Formula	Symmetry	Theory	Volume per atom [A^3/atom]
La2Br4ICl	Amm2	MS1	36